{"compound": "ferroelectric o-phase (Pca21) Hf0.5Zr0.5O2 (001) layer between two grounded Mo (110) contacts", "system": "thickness 8 cation planes, ordered alloy, bcc Mo electrodes strained onto the film, abrupt single-domain, P with respect to cubic fluorite, top interface with its first electrode layer replaced by Pt, P directed away from the top", "method": "TASK on r2SCAN+rVV10 geometries", "remark": "not checked against measurements; an electrode reconstructed", "ΔΦBn at the top interface vs. the unmodified interface [eV]": 0.70}
{"compound": "a shorted capacitor of polar (Pca21) Hf0.5Zr0.5O2 (111) between Ru(0001) electrodes", "system": "6 cation planes thick, ordered alloy, hcp Ru strained to fit the film, abrupt single-domain model, polarization counted from cubic fluorite, with Nb in place of the metal of the electrode's first plane at its top interface, polarized away from the top interface", "method": "RPBE on r2SCAN+rVV10 geometries", "remark": "not checked against measurements", "ΔΦBn at the top interface vs. the unmodified interface [eV]": -0.78}